- a Ge vacancy near the interface of GeO2 on Ge(001), 7.9 Å into the Ge from interface 1, at a site bonded to 4 Ge: hybrid DFT (HSE06) (remark: one site in one model; not converged with the cell's size; this method missed its lab check) transition level above valence band of amorphous GeO2 (-1/-2) 3.70 eV, transition level below conduction band of amorphous GeO2 (-1/-2) 1.49 eV